{"formula": "AgCa6Ga5", "sg": "Cmmm", "xc": "GGA-PBEsol", "minimum optical phonon frequency ω_min at the Γ point (imaginary modes negative) [cm⁻¹]": 45.20}
{"formula": "Hf2ZrRhAu2Al3", "sg": "Amm2", "xc": "MACE-MPA-0 (machine-learned potential)", "minimum optical phonon frequency ω_min at the Γ point (imaginary modes negative) [cm⁻¹]": 83.88}
{"formula": "Al4GaP2Sb3", "sg": "Cm", "xc": "SevenNet-l3i5 (machine-learned potential)", "minimum optical phonon frequency ω_min at the Γ point (imaginary modes negative) [cm⁻¹]": 60.06}
{"formula": "InSbSn", "sg": "P6_3mc", "xc": "PET-MAD-S 1.6 (machine-learned potential)", "minimum optical phonon frequency ω_min at the Γ point (imaginary modes negative) [cm⁻¹]": 43.06}
{"formula": "Co3IrNi2", "sg": "P3m1", "xc": "PET-OMat-S (machine-learned potential)", "minimum optical phonon frequency ω_min at the Γ point (imaginary modes negative) [cm⁻¹]": 69.48}
{"formula": "Ni2Ti", "sg": "P6_3/mmc", "xc": "GGA-PBEsol", "minimum optical phonon frequency ω_min at the Γ point (imaginary modes negative) [cm⁻¹]": -44.64}
{"formula": "HgPb2S5Sn2", "sg": "Cm", "xc": "PET-OMAD-S (machine-learned potential)", "minimum optical phonon frequency ω_min at the Γ point (imaginary modes negative) [cm⁻¹]": 21.67}
{"formula": "CuIn3Ir2Mg3", "sg": "P-62m", "xc": "PET-MAD-S 1.6 (machine-learned potential)", "minimum optical phonon frequency ω_min at the Γ point (imaginary modes negative) [cm⁻¹]": 76.92}
{"formula": "LaTa2Ru3", "sg": "P4/mmm", "xc": "PET-OMAD-S (machine-learned potential)", "minimum optical phonon frequency ω_min at the Γ point (imaginary modes negative) [cm⁻¹]": 52.38}
{"formula": "C2PSbTi4", "sg": "P-6m2", "xc": "GGA-PBEsol", "minimum optical phonon frequency ω_min at the Γ point (imaginary modes negative) [cm⁻¹]": 94.71}
{"formula": "GaHf2Zn2", "sg": "Cmmm", "xc": "GGA-PBEsol", "minimum optical phonon frequency ω_min at the Γ point (imaginary modes negative) [cm⁻¹]": 73.16}
{"formula": "MnO6Pd2", "sg": "P-31m", "xc": "rVV10", "minimum optical phonon frequency ω_min at the Γ point (imaginary modes negative) [cm⁻¹]": 157.1}
{"formula": "Cd2GeSe4", "sg": "I-42m", "xc": "GGA-PBEsol", "minimum optical phonon frequency ω_min at the Γ point (imaginary modes negative) [cm⁻¹]": 51.82}
{"formula": "Al4InN5", "sg": "I-4", "xc": "PET-OMat-S (machine-learned potential)", "minimum optical phonon frequency ω_min at the Γ point (imaginary modes negative) [cm⁻¹]": 196.8}
{"formula": "Au6BiSn2", "sg": "C2/c", "xc": "GGA-PBEsol", "minimum optical phonon frequency ω_min at the Γ point (imaginary modes negative) [cm⁻¹]": 14.36}
{"formula": "AlAu2Ba6", "sg": "Fmmm", "xc": "PET-OMAD-S (machine-learned potential)", "minimum optical phonon frequency ω_min at the Γ point (imaginary modes negative) [cm⁻¹]": 36.67}